DFT results

monolayer ZrS3 on Pt(110) was studied in r²SCAN+rVV10 (remark: the sheet didn't stay whole), where its unrelaxed work of adhesion equals 2.33 J m⁻², its equilibrium interlayer distance deq equals 1.98 angstrom, its contact work function equals 5.37 eV and its change in E_vac after adding the 2D layer equals -0.365 eV.

ML GeSe contacted by AuIn₂(111) was studied in r²SCAN+rVV10, where its unrelaxed work of adhesion equals 0.596 J m⁻², its equilibrium interlayer distance deq equals 2.76 angstrom, its contact work function equals 4.22 eV and its change in E_vac after adding the 2D layer equals -0.0208 eV.

ML WSe₂ contacted by Ca₂N was studied in r²SCAN+rVV10, where its unrelaxed work of adhesion equals 1.38 J m⁻², its equilibrium interlayer distance deq equals 2.69 angstrom, its contact work function equals 3.58 eV and its change in E_vac after adding the 2D layer equals 0.650 eV.

monolayer phosphorene on VS2 was studied in r²SCAN+rVV10, where its unrelaxed work of adhesion equals 0.346 J m⁻², its equilibrium interlayer distance deq equals 3.25 angstrom, its contact work function equals 5.67 eV and its change in E_vac after adding the 2D layer equals -0.435 eV.

Within r²SCAN+rVV10, ML GeS contacted by Al(111) is found to have an unrelaxed work of adhesion of 0.572 J m⁻², an equilibrium interlayer distance deq of 2.80 angstrom, a contact work function of 4.11 eV and a change in E_vac after adding the 2D layer of 0.101 eV.

Within r²SCAN+rVV10, ML GaSe contacted by Pb(111) is found to have an unrelaxed work of adhesion of 0.306 J m⁻², an equilibrium interlayer distance deq of 3.49 angstrom, a contact work function of 3.82 eV and a change in E_vac after adding the 2D layer of 0.106 eV.

ML MoSSe (S side down) contacted by TiS₂ was studied in r²SCAN+rVV10, where its unrelaxed work of adhesion equals 0.282 J m⁻², its equilibrium interlayer distance deq equals 3.28 angstrom, its contact work function equals 5.99 eV and its change in E_vac after adding the 2D layer equals -0.901 eV.

Within r²SCAN+rVV10, ML MoTe₂ contacted by PdTe₂ is found to have an unrelaxed work of adhesion of 0.287 J m⁻², an equilibrium interlayer distance deq of 3.65 angstrom, a contact work function of 4.80 eV and a change in E_vac after adding the 2D layer of -0.257 eV.

Within r²SCAN+rVV10, monolayer WSSe (S side down) on graphite is found to have an unrelaxed work of adhesion of 0.329 J m⁻², an equilibrium interlayer distance deq of 3.44 angstrom, a contact work function of 4.31 eV and a change in E_vac after adding the 2D layer of -0.511 eV.

Within r²SCAN+rVV10, monolayer ZrS2 on graphite is found to have an unrelaxed work of adhesion of 0.309 J m⁻², an equilibrium interlayer distance deq of 3.36 angstrom, a contact work function of 4.35 eV and a change in E_vac after adding the 2D layer of 0.963 eV.

ML PtSe₂ contacted by ZrSiSe was studied in r²SCAN+rVV10, where its unrelaxed work of adhesion equals 0.283 J m⁻², its equilibrium interlayer distance deq equals 3.35 angstrom, its contact work function equals 4.90 eV and its change in E_vac after adding the 2D layer equals 0.155 eV.

Within r²SCAN+rVV10, ML SnSe contacted by NbSe₂ is found to have an unrelaxed work of adhesion of 0.440 J m⁻², an equilibrium interlayer distance deq of 3.05 angstrom, a contact work function of 5.73 eV and a change in E_vac after adding the 2D layer of -0.819 eV.

Within r²SCAN+rVV10, ML MoS₂ contacted by Sb(0001) is found to have an unrelaxed work of adhesion of 0.267 J m⁻², an equilibrium interlayer distance deq of 3.39 angstrom, a contact work function of 4.23 eV and a change in E_vac after adding the 2D layer of 0.203 eV.

monolayer TiS3 on Nb2CS2 was studied in r²SCAN+rVV10, where its unrelaxed work of adhesion equals 0.307 J m⁻², its equilibrium interlayer distance deq equals 3.41 angstrom, its contact work function equals 5.78 eV and its change in E_vac after adding the 2D layer equals -0.218 eV.

ML arsenene contacted by RuO₂(110) was studied in r²SCAN+rVV10, where its unrelaxed work of adhesion equals 1.48 J m⁻², its equilibrium interlayer distance deq equals 1.44 angstrom, its contact work function equals 5.47 eV and its change in E_vac after adding the 2D layer equals -1.20 eV.

ML InSe contacted by NbC(100) was studied in r²SCAN+rVV10, where its unrelaxed work of adhesion equals 0.512 J m⁻², its equilibrium interlayer distance deq equals 3.09 angstrom, its contact work function equals 3.66 eV and its change in E_vac after adding the 2D layer equals 0.466 eV.